Calculated properties

formula; space group; theory; volume [Å³ per atom]
Ti2CoIrGe2; Pmc21; PET-OMat-S (machine-learned potential); 14.7